First-principles data

| Formula | Space group | System | Theory | ΔE_ads of undissociated NH3 (relaxed and computed with an ML potential) [eV] |
|---|---|---|---|---|
| Li2MnSnO4 | #119 | (100) surface plane | PET-MAD | -1.34 |